Simulation summary

Compound, Symmetry, Theory, Result
YCdSb, P4/nmm, r2SCAN, V/N 27.4 Å³ per atom
Au₃Rb₄Se₃Br, No. 187, r2SCAN+rVV10, magnetic moment per atom 0.00 Bohr magnetons per atom
ThSeS, No. 62, HSE06, magnetic moment per atom 0.00 Bohr magnetons per atom
AuKO₂, No. 47, r2SCAN+rVV10, static dielectric constant κ 7.6
Tl₂PtSr, No. 63, anisotropic Eliashberg theory in PBEsol, anisotropic Eliashberg Tc 0.6 K
AlInO₂, No. 155, r2SCAN, formation energy -2.26 eV/atom
InGe₂As₃Te, No. 8, r2SCAN+rVV10, density ρ 5.49 g/cm³; formation energy with respect to competing phases 127 meV atom⁻¹; cohesive energy (E_coh) 3.25 eV/atom
ZrBa₂PoO₆, No. 148, "r2SCAN, averaged at 300 K", avg. mh* 0.49 m₀